We ran r2SCAN+rVV10 on bis(ethylcyclopentadienyl)ruthenium adsorbed on a full inhibitor layer of pyridine (bound by pyridine → C5H4N* + ½ H2; 4.5 per nm²), less one molecule per cell, on bare TiN(100) (1.78 nm² cell) (remark: its electronic state is in doubt) and found that its shortest distance from the molecule's H to an inhibitor's C is 2.65 Å, its vertical distance of the precursor's Ru above the undisturbed layer's highest heavy atom is 3.2 Å and its adsorbate net charge from Bader analysis is 0.01 e.